Calculated properties

PBEsol on r²SCAN+rVV10 geometries run on freestanding (001)-oriented tetragonal HfO2 (P42/nmc) thin film with a thickness of 6 cation layers, hkl for a 3.6 × 3.6 × 5.2 Å cell, ε_biax = +3%, bare (remark: not checked against measurements) finished: E_rel of the parent bulk at equal strain (ref. unstrained bulk m-phase, P21/c) = 240.7 meV per cation
PBEsol run on hydroxylated α-cristobalite SiO2(101) (single silanols, 4.9 OH/nm²), band of the antisymmetric C-H stretch of CH3 bonded to N (the lower in wavenumber of 2 such; 7 modes per cell) at the reacting site after the step O-H* + Mo(NMe2)4 → O-Mo(NMe2)3* + HNMe2, 1.6 nm² supercell (remark: not checked against measurements; the product may have lower forms; rough, from few k-points) finished: absolute IR intensity A per cell (E ∥ surface, both directions summed) = 120 km/mol